Calculated properties

compound; space group; theory; result
CaZnGa4; Cmcm; r²SCAN; "Zn quadrupolar coupling magnitude 1.71 MHz; highest nuclear quadrupole resonance frequency of zinc 0.488 MHz"
BaNi2P2; Fddd; r²SCAN; "intensity reflection coefficient at 450 nm 27 %; intensity reflection coefficient at 550 nm 40 %; intensity reflection coefficient at 633 nm 53 %; intensity reflection coefficient at 650 nm 57 %"